Simulation summary

trigonal Cd3SSeTe (space group P3m1, no. 156) | PET-OMat-S (machine-learned potential) | bulk modulus 42 GPa
orthorhombic NbNCl (space group Pmn21, no. 31) | DFT-PBEsol | formation energy -1.07 eV/atom